Computed values

We ran HSE06-D3(BJ)//r²SCAN+rVV10 with a ωB97M-V cluster correction on the etch step (*O)Si(OH)3 + H2O(g) + H2O(g) → *OH + H2O(g) + Si(OH)4(g) (H2O breaking the last Si-O back bond, with a second H2O as the proton's relay; once the site has reacted with 1 H2O) on α-quartz SiO$_{2}$(0001) surface with 9.7 geminal OH groups per nm² (1.44 nm² slab model) (remark: r2SCAN+rVV10 missed its lab check on barriers; a better way to the gas may need less; a higher saddle may lie on the way) and found that its ΔE$_{overall}$ (maximum of later-state minus earlier-state energy, incl. desorption) is 2.35 eV.